Formula & Space group & System & Functional & Result \\
\hline
ordered ZrSi₀.₅Ge₀.₅O₄ & I4̄m2 & biaxially strained by +2% in the (110) plane & DFT-PBEsol & minimum optical phonon frequency ω_min at the Γ point (imaginary modes negative) 125.0 1/cm; mean electronic dielectric constant ε_∞ 4.403; isotropically averaged refractive index n(λ → ∞) 2.098 \\
MgLaAu2Zn2 & P-3m1 & - & DFT-PBEsol & formation energy per atom -0.55 eV per atom \\